When an isolated slab with 8 metal-atom layers built from bulk ferroelectric Pca21 ZrO₂ in the (110) orientation (polar axis c, at +3% biaxial strain, bare) is calculated with r2SCAN+rVV10 (remark: not checked against measurements), the surface energy (mean of both faces, relative to the equally strained crystal) is 1.73 J/m², the energy relative to the bulk monoclinic (P21/c) phase without strain is 639.6 meV per cation, the energy of the equally strained crystal that it was cut from relative to the bulk monoclinic (P21/c) phase without strain is 107.5 meV per cation and the magnitude of the difference between its faces' vacuum levels is 0.00 eV.
When the gas-phase oxidative addition Ir(EtCp) + CH4 → IrH(EtCp)(CH3) is calculated with ωB97M-V//ωB97X-D3(BJ), the Eckart tunneling factor at the highest transition state (100 °C, singlet path) is 1, the Eckart tunneling factor at the highest transition state (200 °C, singlet path) is 1, the Eckart tunneling factor at the highest transition state (300 °C, singlet path) is 1 and the Eckart tunneling factor at the highest transition state (400 °C, singlet path) is 1.
We ran a mean-field microkinetic model on r2SCAN+rVV10//rev-vdW-DF2 (worse than guessing on published processes) on thermal ALD of Rh on Rh(111) from Rh(MeCp)(chd), then H2 (doses: 10 Pa for 2 s then 100 Pa for 10 s, with 5 s purges, chd: 1,3-cyclohexadiene) (remark: this model missed its lab check; the model has no sink for the precursor's carbon, so any that stays limits growth; the slab's lower magnetic state isn't used; self-limited growth) and found that its net Rh growth per cycle (300 °C) is 0.16 atoms/nm² and its net Rh growth per cycle (400 °C) is 2.1 atoms/nm².
We ran DD-PBE0 on HSE06 geometries on a fluorine-for-oxygen substitution (FO) in monoclinic HfO₂ (charge 0, spin 1/2, on the O site with 3 Hf at a mean 2.08 Å, about C1 symmetry, nucleus: Hf with 6 O at 2.07 to 2.27 Å and 1 F at 2.21 Å, with the most spin) and found that its net spin on the atom (in its Voronoi cell) is 0.278 electrons.
When C11b MoSi₂ with S substituted on Mo sites at the (112)[11̄0] symmetric tilt grain boundary (one solute atom per 0.82 nm²) is calculated with r²SCAN (remark: not checked against measurements), the Rice-Wang change in the work of separation per solute atom (negative if embrittling) (solute at its most stable site on either fracture surface) is -3.21 eV, the change in the work of separation per area (solute at its most stable site on either fracture surface) is -0.63 J/m² and the free-surface segregation energy from a substitutional site in bulk MoSi2 (negative if bound) (solute at its most stable site on either fracture surface) is -5.35 eV.
When one impact of a neutral 30 eV Ar atom on (0001) facet of a graphite crystal (incident along the normal, on a line that passes 0.70 Å from C at the top and 0.72 Å from C at the top, slab at 0 K) is calculated with r2SCAN molecular dynamics (remark: one trajectory, not a mean), the kinetic energy of the atoms that stay (at the run's end, after 262 fs) is 12.09 eV, the gain in potential energy (at the run's end, after 262 fs) is 8.10 eV and the energy carried off by the damping that stands for the surrounding solid (at the run's end, after 262 fs) is 7.83 eV.
We ran HSE06 (relaxed in HSE06) + transition-state theory with r2SCAN prefactors on vacant O site in amorphous In–Ga oxide (In:Ga = 3:1) (180-atom sample no. 1) (remark: a learned potential made the glass; not checked against measurements) and found that its log10 of the defect's diffusivity in cm²/s (charge +2, at 100 °C) is -19.8, its log10 of the defect's diffusivity in cm²/s (charge +2, at 200 °C) is -16.1, its log10 of the defect's diffusivity in cm²/s (charge +2, at 300 °C) is -13.6 and its log10 of the defect's diffusivity in cm²/s (charge +2, at 400 °C) is -11.9.
We ran r2SCAN+rVV10 on the etch step (*O)2SiF(OH) + HF(g) → (*O)2SiF2 + H2O(g) (HF replacing OH) on (0001) face of alpha-quartz SiO₂ bearing 9.7 geminal silanols per square nanometer (1.44 nm² cell) (remark: this method missed its lab check on barriers) and found that its activation barrier (from the adsorbed state) is 1.02 eV, its transition-state energy (relative to the separated reactants) is 0.46 eV and its reverse barrier (from the adsorbed products) is 0.68 eV.
We ran HSE06+rVV10 on r2SCAN+rVV10 geometries on one Hf atom on free-standing monolayer 1H-MoS2 with two neighbouring S vacancies in the upper face (remark: not checked against measurements; from below, a trap on the path costs more to leave; leaving the opening costs more) and found that its barrier to pass through the sheet from where it lands (from above) is 3.90 eV and its barrier to pass through the sheet from where it lands (from below) is 0.97 eV.
When the cleavage reaction N₂H₄(a) → 2 NH₂(a) on the NH-covered Ru(0001) facet (9.8 NH per square nanometre) (1.02 nm² cell) is calculated with RPBE//rev-vdW-DF2 (remark: the layer rearranges into a higher form than its reference, and a lower one may exist; the barrier may be too high, as the path starts above the reactants' lowest state; the reactant is unbound in this method, so this means little), the activation barrier from the adsorbed reactant is 0.75 eV.
When gaseous CoCp(C2Me2)(CO) (C2Me2: 2-butyne) is calculated with ωB97M-V//PBE0-D3(BJ), the ground-state spin multiplicity is 1.
We ran r²SCAN on a palladium-for-aluminum substitution (PdAl) in Al₃Ti [I4/mmm] (the lowest of the inequivalent sites) (remark: not checked against measurements) and found that its solution energy (against bulk Pd and bulk Al) is -0.12 eV.
When a pair made of the oxygen vacancy and a silicon-for-indium substitution (VO–SiIn) in bixbyite In₂O₃ [Ia3̄] (in its lowest form at each charge) is calculated with r²SCAN (remark: not checked against measurements), the lowest principal value of the elastic dipole (positive if it expands the crystal) (charge +3, Fermi level at the valence band top) is -10.9 eV, the middle principal value of the elastic dipole (positive if it expands the crystal) (charge +3, Fermi level at the valence band top) is -2.2 eV and the highest principal value of the elastic dipole (positive if it expands the crystal) (charge +3, Fermi level at the valence band top) is 2.7 eV.
We ran RPBE//rev-vdW-DF2 on the elementary step *Al(acac) → *Al + *acac over Cu(111) (acac: acetylacetonate) and found that its activation barrier from the adsorbed reactant is 2.90 eV.
When wurtzite AlN containing 33.3 at.% scandium relative to total cations ((0001) film at +1% biaxial strain, one quasi-random Al32Sc16N48 cell, uniform polarization reversal through the layered hexagonal structure) is calculated with r2SCAN+rVV10, the volume per cation site (at the transition state) is 20.85 Å³, the c/a ratio (at the transition state) is 1.347 and the theoretical band gap (at the transition state) is 1.72 eV.
We ran rev-vdW-DF2 on the reaction Ti(CH3CH(CH2)CH3)(N(CH3)2)2Cl* + H* → Ti(N(CH3)2)2Cl* + CH3CH(CH3)CH3* on Al-terminated γ-TiAl(110) (remark: this method missed its lab check) and found that its activation barrier from the separately adsorbed reactants is 0.93 eV.